Simulation summary

Crystal  Symmetry  Theory  Result
CsTa9W4GaBi4  P2/m  r2SCAN meta-GGA  net magnetization 0.00 μ_B/atom
TaMo2C3  P63/mmc  r2SCAN meta-GGA  formation enthalpy -0.29 eV/atom